Computed values

beta-Si$_3$N$_4$ (0001) surface, 6.0 NH$_2$/nm² + 6.0 NH/nm², reaction Hf-N-H* + AlCl3 → Hf-N-AlCl2* + HCl (next cycle's ligand exchange; following N-H* + HfCl4 → N-HfCl3* + HCl and then N-HfCl3* + NH3 → N-HfCl2(NH2)* + HCl and then N-HfCl2(NH2)* + NH3 → N-HfCl(NH2)2* + HCl and then N-HfCl(NH2)2* + NH3 → N-Hf(NH2)3* + HCl; the grafted Hf is bonded to one N and two NH2 of the surface), surface supercell of 1.50 nm² by r2SCAN+rVV10 (remark: the saddle may be that of another motion) -> zero-point correction to the activation barrier (from the adsorbed state) -0.08 eV, zero-point correction to the transition-state energy (relative to the separated reactants) -0.05 eV
Si(111) with one H on each top Si atom, etch step (*Si)SiF3 + H2O2(g) → *Si(OH) + SiF3(OH)(g) (H2O2 breaking the last Si-Si back bond; once the site has reacted with 2 HF), cell area 1.15 nm² by r2SCAN+rVV10 -> zero-point correction to the activation barrier (from the adsorbed state) -0.06 eV, zero-point correction to the transition-state energy (relative to the separated reactants) -0.01 eV, zero-point correction to the adsorption energy before reaction 0.05 eV, zero-point correction to the reaction energy (from the separated reactants to the separated products) 0.02 eV
H/GaN(0001), reaction GaCl(g) + H* → GaHCl* (insertion in a surface bond) at a surface Ga atom, three-quarters of the surface atoms H-terminated, A = 1.05 nm² per cell by r2SCAN+rVV10 -> zero-point correction to the activation barrier (from the adsorbed state) -0.02 eV, zero-point correction to the transition-state energy (relative to the separated reactants) 0.01 eV, zero-point correction to the adsorption energy before reaction 0.03 eV, zero-point correction to the reaction energy (from the separated reactants to the product) 0.04 eV
amorphous SiO$_2$ surface with a coverage of 4.1 OH/nm², etch step (*O)2SiCl2 + HF(g) → (*O)SiCl2F + *OH (HF breaking the Si-O back bond; once the site has reacted with 1 HCl), Si center, neighbors before reaction O (1.60 Å), O (1.61 Å), Cl (2.02 Å) and Cl (2.04 Å), scission of the 1.61 Å bond, 1.45 nm² cell by r2SCAN+rVV10 (remark: one patch of a glass that a learned potential made; one site of one small amorphous model; the surface is metastable, as it has a lower form) -> zero-point correction to the activation barrier (from the adsorbed state) -0.08 eV, zero-point correction to the transition-state energy (relative to the separated reactants) 0.00 eV, zero-point correction to the adsorption energy before reaction 0.08 eV, zero-point correction to the reaction energy (from the separated reactants to the product) 0.09 eV